Simulation summary

When triclinic Zn₂Si₂AsP₂Sb (space group P1, #1) is calculated with PET-MAD-S 1.6 (machine-learned potential), the polycrystalline shear modulus in the Voigt-Reuss-Hill approximation is 44.74 GPa, the polycrystalline Young's modulus (Hill) is 110.9 GPa, the Poisson's ratio from the Hill-averaged bulk and shear moduli is 0.239, the longitudinal sound velocity v_l (polycrystalline) is 5.504 km/s, the isotropic aggregate V_S is 3.223 km/s and the elastic Debye temperature θ_D is 382.8 K.